Simulation summary

## α-cristobalite SiO2(101) surface with 4.9 single silanol groups per nm², band of the symmetric N-C stretch of CH3 bonded to N (the lower in wavenumber of 2 such; one mode per cell) at the reacting site after the step Hf-O-H* + SiH(NMe2)3 → Hf-O-SiH(NMe2)2* + HNMe2 (earlier: HfCl4 binds at O-H and loses Cl as HCl, then H2O replaces the grafted group's Cl with OH, releasing HCl (three times)), A_cell = 1.6 nm²
r2SCAN+rVV10 results
remark: not checked against measurements; the product may have lower forms
infrared intensity (per cell, field normal to the surface): 0.1 km/mol